Calculated properties

formula; symmetry; method; result
Fe2PrGe2; I4/mmm, No. 139; r2SCAN meta-GGA; "Curie temperature excluding 4f moments 839 K; magnetic ordering temperature in the mean-field approximation with 4f moments omitted 1350 K; θ_CW without 4f moments 1350 K; energy width of the spin-wave spectrum 569 meV"
CuHo2B4O10; P2_1/c, No. 14; r²SCAN+U; "Curie temperature excluding 4f moments 0.15 K; magnetic ordering temperature in the mean-field approximation with 4f moments omitted 0.84 K; θ_CW without 4f moments 0.84 K; energy width of the spin-wave spectrum 0.87 meV"
Fe2TbGe2; I4/mmm, No. 139; r2SCAN meta-GGA; "Curie temperature excluding 4f moments 1080 K; magnetic ordering temperature in the mean-field approximation with 4f moments omitted 1660 K; θ_CW without 4f moments 1660 K; energy width of the spin-wave spectrum 667 meV"
MoDySr2O6; P2_1/c, No. 14; r²SCAN+U; "Curie temperature excluding 4f moments 13 K; magnetic ordering temperature in the mean-field approximation with 4f moments omitted 21 K; θ_CW without 4f moments 21 K; energy width of the spin-wave spectrum 30 meV; spin-wave stiffness constant D 33 meV Å²; exchange constant A 0.10 pJ/m"
double perovskite MoErSr2O6; -; r²SCAN+U; "Curie temperature excluding 4f moments 15 K; magnetic ordering temperature in the mean-field approximation with 4f moments omitted 23 K; θ_CW without 4f moments 23 K; energy width of the spin-wave spectrum 32 meV; spin-wave stiffness constant D 40 meV Å²; exchange constant A 0.12 pJ/m"
AuNi4Tb; F-43m, No. 216; r2SCAN meta-GGA; "Curie temperature excluding 4f moments 139 K; magnetic ordering temperature in the mean-field approximation with 4f moments omitted 229 K; θ_CW without 4f moments 229 K; energy width of the spin-wave spectrum 528 meV"
MnCoNd2O6; P2_1/c, No. 14; r²SCAN+U; "Curie temperature excluding 4f moments 211 K; magnetic ordering temperature in the mean-field approximation with 4f moments omitted 310 K; θ_CW without 4f moments 310 K; energy width of the spin-wave spectrum 113 meV; spin-wave stiffness constant D 110 meV Å²; exchange constant A 2.3 pJ/m"